Simulation summary

crystal & space group & case & theory & result & experimental value \\
\hline
Sn$_4$Cu & Ccce, #68 & (010)-plane biaxial strain: +1.5% & PBEsol & lattice constant a 6.383 Å; lattice constant c 6.374 Å & - \\
PtPdAu2 & P2/m & +1.5% uniaxial strain along [001] & PBE & lattice constant a 4.956 Å; lattice constant b 2.850 Å; lattice constant c 5.038 Å; density 17.30 g/cm³; mean distance to the nearest neighbour 2.850 Å; shortest distance from Pt to its first shell of neighbours 2.850 Å & - \\
ordered Zr$_{0.75}$Ti$_{0.25}$Mn$_2$ & P3m1, #156 & - & PBE & lattice constant a 4.872 Å; lattice constant c 8.144 Å & - \\
Ni2Pt2GeSi3 & Pm & +0.8% uniaxial strain along [010] & PBE & lattice constant a 5.427 Å; lattice constant b 3.569 Å; lattice constant c 5.908 Å; density 9.640 g/cm³; mean distance to the nearest neighbour 2.379 Å; shortest distance from Si to its first shell of neighbours 2.355 Å & - \\
Fe3Sn & P63/mmc & spins ferromagnetic & PBEsol & lattice constant a 5.353 Å; lattice constant c 4.253 Å; density 9.007 g/cm³; mean distance to the nearest neighbour 2.498 Å & Fe3Sn (D0_19, P63/mmc): a = 5.44, c = 4.36 Å (oxygen-stabilised phase) \\
Rb2PdCl4 & P4/mmm & +1.6% biaxial strain in the (001) plane & PBE & lattice constant a 7.454 Å; lattice constant c 4.391 Å; density 2.852 g/cm³; mean distance to the nearest neighbour 2.653 Å; shortest distance from Pd to its first shell of neighbours 2.337 Å; longest distance from Pd to its first shell of neighbours 2.337 Å & unstrained Rb2PdCl4 (tetragonal, P4/mmm): a = 7.27 Å (X-ray diffraction) \\
Mo$_2$W & Fmmm, #69 & (100)-plane biaxial strain: -2% & PBE & lattice constant a 3.218 Å; lattice constant b 4.392 Å; lattice constant c 13.19 Å; density 13.38 g/cm³; mean distance to the nearest neighbour 2.720 Å; shortest distance from Mo to its first shell of neighbours 2.718 Å & - \\
BiSn$_2$ScO$_6$ & Imm2, #44 & under an applied pressure of 2 GPa & PBE & lattice constant a 5.941 Å; lattice constant b 8.243 Å; lattice constant c 6.116 Å; density 6.513 g/cm³; mean distance to the nearest neighbour 2.084 Å; shortest distance from O to its first shell of neighbours 1.969 Å & - \\
Ni$_2$CoSi$_6$ & I4/mmm, #139 & - & PBE & lattice constant a 3.819 Å; lattice constant c 16.19 Å; density 4.848 g/cm³; mean distance to the nearest neighbour 2.325 Å; shortest distance from Co to its first shell of neighbours 2.321 Å; longest distance from Co to its first shell of neighbours 2.321 Å & - \\
MgZn3O4 & P-4m2 & - & PBEsol & lattice constant a 3.232 Å; lattice constant c 9.028 Å; density 5.007 g/cm³; mean distance to the nearest neighbour 1.970 Å; shortest distance from O to its first shell of neighbours 1.967 Å; longest distance from O to its first shell of neighbours 1.975 Å & - \\
hafnium(III) nitride & P6$_3$/mmc, #194 & - & r²SCAN & lattice constant a 3.134 Å; lattice constant c 5.411 Å; density 13.89 g/cm³; mean distance to the nearest neighbour 2.259 Å & HfN (cubic, Fm-3m): density = 13.94 g/cm³ (theoretical (X-ray) density) \\
ReMo$_2$TiS$_8$ & Imm2, #44 & uniaxial [100] strain of +0.5% & PBE+D3(BJ) & lattice constant a 3.172 Å; lattice constant b 23.82 Å; lattice constant c 5.501 Å; density 5.452 g/cm³; mean distance to the nearest neighbour 2.390 Å; shortest distance from Ti to its first shell of neighbours 2.386 Å & - \\
V3Hf2Ta3C8 & Pm & +1% biaxial strain in the (100) plane & PBE & lattice constant a 6.243 Å; lattice constant b 4.472 Å; lattice constant c 7.063 Å; density 10.84 g/cm³; mean distance to the nearest neighbour 2.150 Å; shortest distance from C to its first shell of neighbours 2.048 Å & - \\
Lu4AlNbO10 & Cc & -1.2% biaxial strain in the (100) plane & PBE & lattice constant a 14.96 Å; lattice constant b 6.771 Å; lattice constant c 10.51 Å; density 7.134 g/cm³; mean distance to the nearest neighbour 1.937 Å; shortest distance from Nb to its first shell of neighbours 1.832 Å & - \\
Mo$_2$PS$_2$ & R-3m, #166 & under an applied pressure of 4.5 GPa & PBE+D3(BJ) & lattice constant a 3.090 Å; lattice constant c 27.14 Å; density 6.371 g/cm³; mean distance to the nearest neighbour 2.384 Å; shortest distance from S to its first shell of neighbours 2.344 Å; longest distance from S to its first shell of neighbours 2.344 Å & - \\
Mg$_6$TeSeO$_{12}$ & R-3, #148 & - & r²SCAN & lattice constant a 8.461 Å; lattice constant c 10.25 Å; density 4.267 g/cm³; mean distance to the nearest neighbour 1.904 Å & - \\